| crystal | symmetry | system | theory | remark | result |
|---|---|---|---|---|---|
| SiO$_{2}$/4H-SiC(11$\bar{2}$0) interface | - | Si atom (bonded to 2 O at 1.76 to 1.79 Å, 1 C at 1.81 Å and 1 Si at 2.31 Å; 2.6 Å from the defect's centre; 0.8 Å into the amorphous SiO2 from the interface) at Si on C's site (charge +2; 0.3 Å into the 4H-SiC from the interface) in a stack | PBEsol ΔSCF on HSE06 geometries | atoms' shifts narrowly missed their lab check; one small model of the interface; includes a wider rearrangement of the stack; atoms move off their sites; the frozen core made Si's shifts 12% too large in test molecules; not converged with the cell's size | Si 2p binding energy shift with respect to the same atom without the defect 1.44 eV; initial-state component of the Si 2p CLS vs. the same atom in the defect-free cell 1.41 eV |
| Si–O bond cleavage in Si(OH)F$_{2}$-OSiH$_{3}$ (a cluster model of SiO$_{2}$) by HF in aqueous solution | - | no additional explicit waters, 1 M etchant, associative pathway | PBE0-D3(BJ)/SMD//B3LYP-D4 | this method missed its lab check; in ωB97M-V/SMD it lies below a neighboring minimum, so is no barrier from that side | Gibbs energy ΔG of the Si–O bond-breaking transition state TS3 at 25 °C referenced to infinitely separated reactants 20.8 kJ/mol |
| Ge(111), with one H on each top Ge atom | - | etch step (*Ge)SiF3 → *GeF + SiF2(g) (SiF2 leaving), 1.25 nm² cell | r2SCAN+rVV10 | not checked against measurements | E(adsorbed products) − E(reactants), before desorption 2.72 eV |
| sapphire (Al$_{2}$O$_{3}$) | - | Hf–Y complex (HfAl–YAl), energetically preferred configuration in each charge state | hybrid DFT (HSE06) | not checked against measurements | algebraically smallest eigenvalue of P$_{ij}$, the elastic dipole tensor, in the +1 charge state with E$_{F}$ at the valence-band edge (positive if the crystal expands) 32.2 eV; median eigenvalue of P$_{ij}$ for q = +1 and E$_{F}$ = E$_{v}$ (positive = lattice expansion) 39.8 eV; P$_{1}$ in the +1 charge state for E$_{F}$ = E$_{v}$ (elastic dipole principal values ordered P$_{1}$ ≥ P$_{2}$ ≥ P$_{3}$, positive for dilatation of the crystal) 39.8 eV |
| monoclinic ZrO$_{2}$ | P2$_{1}$/c, no. 14 | Pd atom occupying a Zr lattice site (PdZr), charge +1, spin 1/2, about C1 symmetry, nucleus: Zr with 7 O at 2.03 to 2.39 Å, 2.39 Å from the atom with the most spin | hybrid DFT (HSE06) | hardly checked against measurements for such a metal; a lower, rearranged state exists; the isotropic part lacks core polarization | ⁹¹Zr anisotropic hyperfine coupling constant b (A∥ = a + 2b) 0.41 MHz |
| isolated slab of 7 cation layers cleaved from bulk α-Al$_{2}$O$_{3}$ (corundum, R$\bar{3}$c) along the (0001) plane | - | Miller indices w.r.t. a = 4.8, b = 4.8, c = 13.0 Å, 2 by 2 supercell, clean, 1 V_O and 2 Mg_Al per 78 Å², dopants in the outermost cation plane | LDA on r2SCAN+rVV10 geometries | not checked against measurements | solution energy (taking up rock-salt MgO and giving off corundum) 1.005 eV per Mg; doping-induced shift of the dopant-side vacuum level relative to the far-side vacuum level -1.14 eV |
| amorphous SiO$_{2}$ surface with 2.1 trimethylsiloxy and 2.1 OH groups per nm² | - | band of the antisymmetric Si-O stretch of OH bonded to Si (one mode per cell), in-plane cell area of 1.5 nm² | DFT-PBEsol | not checked against measurements; one small patch, and a learned potential made the glass; rough, from few k-points | IR band intensity per simulation cell (sum over both field directions parallel to the surface) 14 km/mol |
| Al(N(CH3)2)3Cl(ads) on Ni2Al3(10-11) (Al termination) | - | - | optB88-vdW//rev-vdW-DF2 | the same calculation in rev-vdW-DF2 missed its lab check | ΔE$_{f}$ (vs. Al(s), CH$_{4}$(g), NH$_{3}$(g), HCl(g), H$_{2}$(g)) -0.41 eV |
| HfZrO$_{4}$ | Pc, no. 7 | Al–Al complex (AlHf–AlHf), polar orthorhombic phase, Hf and Zr in alternate (001) planes, charge -1, spin 1/2, about C1 symmetry, nucleus: Al with 6 O at 1.86 to 2.03 Å, part of the defect, 1.86 Å from the atom with the most spin | hybrid DFT (HSE06) | this charge is never the stable one | quadrupole coupling constant C$_{Q}$(²⁷Al) -5.95 MHz; η 0.53; atomic spin population (Voronoi partitioning) -0.009 electrons; atomic s spin population ρ$_{s}$ (PAW sphere) -0.003 electrons; PAW-sphere p spin population of the atom -0.005 electrons; d contribution to the site's PAW-sphere spin magnetisation -0.001 electrons |
| wurtzite GaN | P63mc | Li on Ga's site next to Sc on Ga's site, charge -1, spin 1/2, about C1 symmetry, nucleus: N with 4 Ga at 1.95 to 1.96 Å, 2.99 Å from the atom with the most spin | hybrid DFT (HSE06) | - | ¹⁴N isotropic hyperfine coupling constant 4.13 MHz; dipolar hyperfine coupling T of ¹⁴N (A∥ = A$_{iso}$ + 2T) 2.53 MHz; quadrupolar coupling constant C$_{Q}$ for nitrogen-14 0.15 MHz; η 0.54; atomic spin population (Voronoi partitioning) 0.044 electrons; atomic s spin population ρ$_{s}$ (PAW sphere) 0.002 electrons |
| bare (0001)-oriented Ru | - | band of the W-F stretch of F bonded to Ru and W (mixed with the skeletal bend at W bonded to five F and three Ru; the lower in wavenumber of 2 such; one mode per cell) at the reacting site after the step WF6 → WF5* + F*, in-plane cell area of 1.0 nm² | r2SCAN+rVV10 | not checked against measurements; the product may have lower forms | I$_{IR}$ per cell (E ⊥ surface) 0.1 km/mol |
| amorphous gallium zinc oxide with an atomic Ga:Zn ratio of 1:2 | - | Ga atom (bonded to 4 O; 3.18 Å from the defect) at an O vacancy (charge +2; the missing O was bonded to 3 Zn; nearest metals Zn at 2.1 Å, Zn at 2.7 Å, Zn at 2.7 Å, Ga at 3.2 Å and Zn at 3.3 Å) | DFT (r2SCAN) | not checked against measurements; a learned potential made the glass; includes a lasting rearrangement of the glass; without the cell's charged background, about 0.2 eV higher per unit of positive charge; with the core hole its sign may differ | Ga 1s binding energy shift in the initial-state approximation, relative to the Ga mean in the pristine film -0.34 eV; initial-state Ga 1s core-level shift (CLS) from the same atom's binding energy in the pristine structure -0.14 eV |